Calculated properties

* GaIn3P4 (Amm2): MACE-MPA-0+D3(BJ) (machine-learned potential) Debye temperature from elastic constants 303.0 K
* InBSb2 (P-4m2), substitutional Ge on the In site (Ge_In), 1 in 8: PBEsol substitutional energy 0.4 eV
* MoSSe (C2/m), atomically thin sheet, 2 layers: PBE+D3(BJ) ionisation energy 5.2 eV
* AlGaIn2O6 (R3), substitutional Cd on the In site (Cd_In) (site 2 of 2), 1 in 8: PBEsol length of lattice vector a 5.181 Å, c lattice constant 14.10 Å, average nearest-neighbor distance at the 6-coordinate dopant site 2.277 Å, relative change in mean atomic volume 0.490 %
* Ge3Si7 (Cm), substitutional Ga on the Si site (Ga_Si) (site 2 of 7), 1 in 21: PBE length of lattice vector a 6.824 Å, b lattice parameter 3.943 Å, c lattice constant 16.18 Å, average nearest-neighbor distance at the 4-coordinate dopant site 2.444 Å, relative change in mean atomic volume 0.551 %
* Sn2SSeTe2 (P3m1), neutral Te vacancy (V_Te) (site 1 of 2), 24-atom cell, from the pure elements: SCAN (remark: doubtful: it includes the strain energy of another functional's geometry) defect formation enthalpy ΔH_f 0.3 eV
* Zn2MgO3 (Imm2), (010) facet, 4.9 Å film: HSE06 electron affinity χ 3.4 eV
* HfWC, (11-20) film, about 8 Å thick, with Ta for the outermost Hf: rev-vdW-DF2 work function Φ 4.1 eV
* W3Nb3C5 (Cm): PET-MAD-S 1.6 (machine-learned potential) volume 11 Å³/atom
* WVO4 (Cmmm), (010) surface, 13.7 Å film: WC computed band gap E_g 0.0 eV
* Sn2NiFe (P6/mmm): LDA volume 17 Å³/atom
* SnCu3 (P63/mmc), neutral antisite Cu on the Sn sublattice (Cu_Sn), 24-atom cell, Cu-rich: LDA (remark: doubtful: it includes the strain energy of another functional's geometry) defect formation enthalpy ΔH_f 0.7 eV
* NaLiHfWO6 (R3): PBE E_form -2.6 eV/atom
* Cu5Ni (Cmmm), (010) facet, 5.3 Å film: PBEsol average nearest-neighbor distance ⟨d_NN⟩ 2.462 Å, slab thickness between the outermost nuclei 3.433 Å, minimum nearest-neighbour distance 2.462 Å
* GaIn3Se3S (P3m1), neutral In vacancy (V_In) (next to 1 In and 3 Se), 32-atom cell, from the pure elements: MACE-MPA-0+D3(BJ) (machine-learned potential) defect formation enthalpy ΔH_f 2.4 eV
* NbMoN2 (P-6m2), neutral antisite Nb on the Mo sublattice (Nb_Mo), 36-atom cell, from the pure elements: PBEsol (remark: doubtful: it includes the strain energy of another functional's geometry) defect formation enthalpy ΔH_f -2.4 eV